* 2H-tungsten diselenide, substitutional Cl on the Se site (Cl_Se), 2H polytype, lattice parameters from experiment, C3v defect in the +1 charge state: RPBE average distance between the defect Cl atom and 3 neighboring W atoms 2.475 angstrom